Simulation summary

SevenNet-l3i5 (machine-learned potential) run on In3Al3P4Sb2 (No. 1), point defect V_In× (next to 3 P and 1 Sb), supercell size: 48 atoms, reference: pure elements finished: defect formation energy = 1.49 eV
MS1 run on Ag2FeSnS4 (No. 42) finished: largest atomic spin magnetic moment = 3.234 μ_B
MS-B86bl run on β1-Cu3Al (No. 225), point defect Cd_Al, dopant: Cd, 25% (remark: doubtful: the k-mesh, or the interpolation on it, may be too coarse) finished: density of states N(E) averaged over approximately EF ± 0.4 eV = 0.296 states/eV per atom
MACE-MPA-0 (machine-learned potential) run on TaNbCr2B4 (No. 8) finished: B0 = 286 GPa
DFT (r2SCAN) run on SrCaGe (No. 157), point defect Zr_Sr, sublattice concentration 1/9 finished: substitution energy E_sub = 1.70 eV
r2SCAN+D3(BJ)-ATM run on inverse perovskite Sr3GeO (No. 62), (100) facet, thickness t = 7.1 Å finished: surface energy per unit area = 0.70 J/m^2
PET-OMat-S (machine-learned potential) run on KCuTe (P-6m2), neutral Cu vacancy, 24-atom cell, from the pure elements finished: defect formation energy = -0.18 eV
vdW-DF-cx run on MgLa2Y (No. 119), (100) facet, thickness t = 4.9 Å finished: density of states N(E) averaged over approximately EF ± 0.2 eV = 1.613 states/eV per atom